Calculations on the (001) surface of Pd2AuCu2 (space group C2/m) (4.3 Å film) with TASK yield an electronic DOS in a window of about ±0.2 eV centered on the Fermi energy of 0.448 states/eV per atom. Calculations on a (110) slab of Co3Al (space group Fm-3m, #225) (4.0 Å thick film) with HISS yield a calculated band-gap energy of 0.00 eV. With HISS, we obtain for a sheet of gallium telluride (space group R-3m, #166) (2-layer slab) (remark: doubtful: this k-mesh is coarse for a metal) an electron affinity χ of 3.78 eV. With LDA (VWN), we obtain for Fe7Co5Ni2 (space group P4/mmm, #123) an electronic DOS in a window of about ±0.4 eV centered on the Fermi energy of 1.153 states/eV per atom, a spin polarisation in the vicinity of the Fermi level of -71.95 % and a largest single-site spin moment (m_max) of 2.699 μ_B.